An F atom (in C4F5; bonded to C; F-C 1.37 Å; one of 4 alike) of reacted hexafluorobutadiene (split into F (on Ir) and C4F5 (on Ir and O)) on Ir(111)-(2×2) with 0.25 ML of O in fcc sites (at a coverage of 0.98/nm²) was studied in PBEsol ΔSCF on r2SCAN+rVV10 geometries (remark: its lab check passed, but had no case like this; other products may be lower), where its core-level F 1s binding energy (from the Fermi level, calibrated to one measured line) equals 685.24 eV.
An F atom (bonded to 2 Hf of the surface) of reacted WF6 (split into F5OW (with O from the slab, on Hf) and F (on Hf)) on clean monoclinic HfO2(001) surface (at a coverage of 0.95/nm²) was studied in PBEsol ΔSCF on r2SCAN+rVV10 geometries (remark: its lab check passed, but had no case like this; the surface is metastable, as it has a lower form; other products may be lower), where its core-level F 1s binding energy (from the vacuum level of the adsorbate-free surface, calibrated to one measured line) equals 690.92 eV.
Within PBEsol ΔSCF on r2SCAN+rVV10 geometries, an F atom (bonded to N of the surface) of reacted ClF3 (split into ClF2 (with no bond to the surface) and F (on N)) on NH2/NH-terminated β-Si3N4(0001) with 6.0 NH2 nm⁻² and 6.0 NH nm⁻² (at a coverage of 0.67/nm²) (remark: its lab check passed, but had no case like this; other products may be lower; less sure, as electrons probably drifted into a level that the hole pulls down) is found to have a core-level F 1s binding energy (from the vacuum level of the adsorbate-free surface, calibrated to one measured line) of 690.60 eV.
An F atom (in C4HF5, which has no bond to the surface; bonded to C; F-C 1.32 Å; one of 4 alike) of reacted hexafluorobutadiene (split into C4HF5 (with H from the slab, with no bond to the surface) and HF (with H from the slab, with no bond to the surface)) on O-terminated TiN(111) (1 ML of O on the sites of the next N layer, with H on one third of the O atoms) (at a coverage of 1.08/nm²) was studied in PBEsol ΔSCF on r2SCAN+rVV10 geometries (remark: its lab check passed, but had no case like this; an idealized termination; other products may be lower), where its core-level F 1s binding energy (from the Fermi level, calibrated to one measured line) equals 687.56 eV.
Within r2SCAN ΔSCF on r2SCAN+rVV10 geometries, an F atom (bonded to C, and to Al of the surface) of intact adsorbed CF3COOH on Al2O3(0001) (α phase, clean surface) (at a coverage of 0.73/nm²) (remark: its lab check passed, but had no case like this; at best metastable, as a reacted form is lower; a bond of the surface opens) is found to have a core-level F 1s binding energy (from the vacuum level of the adsorbate-free surface, calibrated to one measured line) of 693.29 eV.
An F atom (in F4W; bonded to W, and to Al of the surface; one of 2 alike) of reacted WF6 (split into F4W (on Al and N) and 2 × F (on Al)) on bare AlN(10-10) (coverage 1.08 per nm²) was studied in r2SCAN ΔSCF on r2SCAN+rVV10 geometries (remark: its lab check passed, but had no case like this; other products may be lower), where its core-level F 1s binding energy (from the vacuum level of the adsorbate-free surface, calibrated to one measured line) equals 690.64 eV.
Within PBEsol ΔSCF on r2SCAN+rVV10 geometries, an F atom (bonded to B; accepting 2 H bonds from O) of intact adsorbed BF3 on amorphous SiO2 with 4.1 OH groups/nm² (at a coverage of 0.69/nm²) (remark: its lab check passed, but had no case like this; one small patch, and a learned potential made the glass; the surface is metastable, as it has a lower form; at best metastable, as a reacted form is lower) is found to have a core-level F 1s binding energy (from the vacuum level of the adsorbate-free surface, calibrated to one measured line) of 692.36 eV.
An F atom (bonded to Si and Ti of the surface) of reacted WF6 (split into F4W (on Si and Ti), F (on Si and Ti) and F (on Ti)) on TiSi2(001) (Strukturbericht C54, clean surface) (at a coverage of 0.64/nm²) was studied in RPBE ΔSCF on r2SCAN+rVV10 geometries (remark: its lab check passed, but had no case like this; the thin slab distorts; the surface is metastable, as it has a lower form; other products may be lower), where its core-level F 1s binding energy (from the Fermi level, calibrated to one measured line) equals 685.71 eV.